Calculated properties

* RuAl (Pm-3m), randomly placed F atoms on Ru sites, 6.1 per 100 lattice sites, or 12% of the Ru sites: PBEsol (remark: many defects may have changed form on relaxing; not fully relaxed) typical F–F nearest-neighbor distance 3.73 Å, typical shortest F–Ru distance for each F atom 2.39 Å, typical shortest F–Al distance for each F atom 1.94 Å, typical Ru–Ru nearest-neighbor distance 2.93 Å, typical shortest Ru–Al distance for each Ru atom 2.54 Å, typical Al–Al nearest-neighbor distance 2.91 Å
* cubic ruthenium monosilicide (Pm-3m, no. 221), fluorine atoms randomly occupying ruthenium lattice sites, 6.1 per 100 lattice sites, or 12% of the Ru sites: PBEsol (remark: many defects may have changed form on relaxing) typical F–F nearest-neighbor distance 3.40 Å, typical shortest F–Ru distance for each F atom 2.63 Å, typical shortest F–Si distance for each F atom 1.79 Å, typical Ru–Ru nearest-neighbor distance 2.87 Å, typical shortest Ru–Si distance for each Ru atom 2.45 Å, typical Si–Si nearest-neighbor distance 2.82 Å